{"formula": "rutile stannic oxide", "sg": "P4₂/mnm", "case": "Zn on the Sn site (Zn_Sn), substituted fraction x = 1/8", "xc": "DFT (r2SCAN)", "cell length a [angstrom]": 4.758, "cell parameter along the c axis [angstrom]": 3.192, "average bond length at the dopant site (6 nearest neighbors) [angstrom]": 2.047, "ΔV/V (per-atom volumes) [%]": -0.817}
{"formula": "Y₂ZnSn", "sg": "P2₁/m", "case": "(100)-oriented surface, t_film = 11.2 Å", "xc": "DFT-PBEsol", "work function Φ [eV]": 3.8}
{"formula": "Ni₅Al₃", "sg": "Cmmm", "case": "As on the Al site (As_Al) (next to 4 Al and 8 Ni), substituted fraction x = 1/12", "xc": "optB88-vdW", "remark": "doubtful: it includes the strain energy of another functional's geometry", "substitutional energy [eV]": 1.3}
{"formula": "Al2SbBi", "sg": "I-42d", "case": "(110) surface, 13.3 Å film", "xc": "r2SCAN+rVV10", "EA [eV]": 4.0}
{"formula": "Y₂IrNi", "sg": "P2₁/m", "xc": "r2SCAN+rVV10", "ΔE_f [eV/atom]": -0.7}
{"formula": "CsCl-type rhodium aluminide", "case": "Ge on the Rh site (Ge_Rh), substituted fraction x = 1/32", "xc": "MS0", "remark": "doubtful: it includes the strain energy of another functional's geometry", "substitutional energy [eV]": 4.0}
{"formula": "GaTaO₄ (gallium tantalate)", "sg": "Pna2₁", "case": "(100)-oriented surface, t_film = 8.4 Å", "xc": "DFT (r2SCAN)", "EA [eV]": 4.4}
{"formula": "ordered VCoSi₀.₅Ge₀.₅", "sg": "P-4m2", "xc": "DFT-PBEsol", "remark": "doubtful", "static dielectric constant κ": 43}
{"formula": "Sr₂Ag₃AlSn₄", "sg": "P-4m2", "case": "neutral Al-on-Sn antisite defect (Al_Sn) (site 3 of 3), 30-atom host supercell, chemical potentials taken from the elemental phases", "xc": "r2SCAN+rVV10+SOC", "remark": "doubtful: it includes the strain energy of another functional's geometry", "formation enthalpy [eV]": 0.5}
{"formula": "W₂MoSe₃STe₂", "sg": "Cm", "xc": "HSE06+D3", "theoretical energy gap [eV]": 1.3}
{"formula": "Au8In3", "sg": "C2/m", "case": "neutral H interstitial, 33-atom cell", "xc": "DFT (r2SCAN)", "D(E) averaged from about 0.4 eV below to about 0.4 eV above E_F [states/eV per atom]": 0.273}
{"formula": "RhNi₄Al₅", "sg": "P4/mmm", "xc": "MACE-MPA-0 (machine-learned potential)", "remark": "without LO-TO splitting", "ω_max(Γ) [1/cm]": 353}